First-principles data

PtGe2 (#58), neutral platinum interstitial, 24-site supercell; r2SCAN meta-GGA; density of states N(E) averaged over approximately E_F ± 0.4 eV: 0.285 states/eV per atom
CuZnAl4 (#97), copper-site cadmium, 1 out of 4; DFT (PBE); density of states N(E) averaged over approximately E_F ± 0.4 eV: 0.282 states/eV per atom
WVS2Se2 (#156), sulfur-site nitrogen (next to 3 W), 1 out of 8; rev-vdW-DF2; density of states N(E) averaged over approximately E_F ± 0.4 eV: 0.367 states/eV per atom; spin polarisation of the electronic states near the Fermi level: -12.88 %; net magnetic moment of the simulation cell (spin only): 3.015 μB; largest atomic spin magnetic moment: 0.703 μB
Sn2GeSi5 (#160), neutral tin antisite on the germanium site, 32-site supercell; DFT (PBEsol); density of states N(E) averaged over approximately E_F ± 0.4 eV: 0.078 states/eV per atom
Re7B3 (#186), neutral missing boron atom, 40-site supercell; DFT (PBEsol); density of states N(E) averaged over approximately E_F ± 0.4 eV: 0.534 states/eV per atom
Ti3NbN4 (#65), nitrogen-site carbon (next to 1 Nb and 5 Ti), dopant: C, 25%; WC; density of states N(E) averaged over approximately E_F ± 0.4 eV: 0.370 states/eV per atom
Pt2Ni3 (#12), nickel-site zinc (site 1 of 2), 1 out of 18; DFT (PBE); density of states N(E) averaged over approximately E_F ± 0.4 eV: 1.405 states/eV per atom; spin polarisation of the electronic states near the Fermi level: -47.29 %; net magnetic moment of the simulation cell (spin only): 14.95 μB; largest atomic spin magnetic moment: 0.744 μB
hR6-CaSi2; revTPSS; density of states N(E) averaged over approximately E_F ± 0.4 eV: 0.185 states/eV per atom
YCI, free-standing 2D crystal; r2SCAN meta-GGA; density of states N(E) averaged over approximately E_F ± 0.4 eV: 0.253 states/eV per atom
PbSiSe3 (#160), lead-site gallium, dopant: Ga, 25%; r²SCAN+rVV10; density of states N(E) averaged over approximately E_F ± 0.4 eV: 0.124 states/eV per atom
TaW2MoS8 (#25), sulfur-site phosphorus (next to 2 Ta and 1 W), 1 out of 16; GFN1-xTB (tight binding); density of states N(E) averaged over approximately E_F ± 0.4 eV: 0.270 states/eV per atom
Ca2Pd3Ge (#166), calcium-site zirconium, dopant: Zr, 25%; DFT (PBE); density of states N(E) averaged over approximately E_F ± 0.4 eV: 0.531 states/eV per atom
TiPt3Si4 (#6), silicon-site zinc (site 2 of 4), 1 out of 16; DFT (PBE); density of states N(E) averaged over approximately E_F ± 0.4 eV: 0.504 states/eV per atom
Y2Al3SnSi (#8); DFT (PBE); density of states N(E) averaged over approximately E_F ± 0.4 eV: 0.293 states/eV per atom
Ag5CuSn2 (#6), silver-site gold (site 1 of 5), 1 out of 20; DFT (PBEsol); density of states N(E) averaged over approximately E_F ± 0.4 eV: 0.270 states/eV per atom
TiNbRu4Al2 (#166), aluminum-site germanium, 1 out of 8; r²SCAN+D3(BJ)+SOC (remark: doubtful); density of states N(E) averaged over approximately E_F ± 0.4 eV: 0.361 states/eV per atom
WMoN2 (#194); DFT-LDA; density of states N(E) averaged over approximately E_F ± 0.4 eV: 0.401 states/eV per atom
TaSi3C4 (Cm), neutral Si vacancy (site 3 of 3), 24-atom cell; r2SCAN meta-GGA (remark: doubtful: a label or description may not fit the structure that was computed); density of states N(E) averaged over approximately E_F ± 0.4 eV: 0.246 states/eV per atom
NbWS3Se (#156); GFN1-xTB (tight binding); density of states N(E) averaged over approximately E_F ± 0.4 eV: 0.529 states/eV per atom
ScTaInC (#187), neutral missing tantalum atom, 32-site supercell; DFT (PBE); density of states N(E) averaged over approximately E_F ± 0.4 eV: 0.498 states/eV per atom
YNi5 (P6/mmm), Fe substituting for Ni (6-fold site), 10% Fe; DFT (PBEsol); density of states N(E) averaged over approximately E_F ± 0.4 eV: 1.127 states/eV per atom; spin polarisation of the electronic states near the Fermi level: -35.50 %; net magnetic moment of the simulation cell (spin only): 5.058 μB; largest atomic spin magnetic moment: 2.496 μB
Ti7C3N4 (#160), titanium-site zirconium (site 6 of 7), dopant: Zr, 14.3%; DFT-LDA; density of states N(E) averaged over approximately E_F ± 0.4 eV: 0.313 states/eV per atom
WVS4 (#187), sulfur-site arsenic (next to 3 V), dopant: As, 25%; LDA (VWN); density of states N(E) averaged over approximately E_F ± 0.4 eV: 0.445 states/eV per atom; spin polarisation of the electronic states near the Fermi level: 7.89 %; net magnetic moment of the simulation cell (spin only): 0.237 μB; largest atomic spin magnetic moment: 0.203 μB
SnPtSe4 (P2/m), As substituting for Se (next to 1 Pt and 2 Sn), 1 in 16; DFT-LDA; density of states N(E) averaged over approximately E_F ± 0.4 eV: 0.241 states/eV per atom
AgAl (#10); DFT (PBE) (remark: doubtful); density of states N(E) averaged over approximately E_F ± 0.4 eV: 0.287 states/eV per atom
Sr2Pd2In (#2), indium-site mercury, 1 out of 6; r2SCAN meta-GGA; density of states N(E) averaged over approximately E_F ± 0.4 eV: 0.432 states/eV per atom
C15 ZrMo2 (#227), molybdenum-site nickel, 1 out of 16; r2SCAN meta-GGA; density of states N(E) averaged over approximately E_F ± 0.4 eV: 0.705 states/eV per atom
TaMoSe4 (#187), neutral missing molybdenum atom, 24-site supercell; DFT-LDA; density of states N(E) averaged over approximately E_F ± 0.4 eV: 0.715 states/eV per atom
HfZrCO (#160), neutral zirconium antisite on the hafnium site, 28-site supercell; DFT-LDA; density of states N(E) averaged over approximately E_F ± 0.4 eV: 0.291 states/eV per atom
purple plague (AuAl2) (#225), neutral missing aluminum atom, 24-site supercell; DFT (PBEsol); density of states N(E) averaged over approximately E_F ± 0.4 eV: 0.346 states/eV per atom
TaIrO4 (Pmn21); vdW-DF-cx; density of states N(E) averaged over approximately E_F ± 0.4 eV: 0.337 states/eV per atom
Mn2Al2PbGe (#99), manganese-site molybdenum, dopant: Mo, 25%; DFT-LDA; density of states N(E) averaged over approximately E_F ± 0.4 eV: 0.617 states/eV per atom; spin polarisation of the electronic states near the Fermi level: -15.99 %; net magnetic moment of the simulation cell (spin only): 6.87 μB; largest atomic spin magnetic moment: 2.218 μB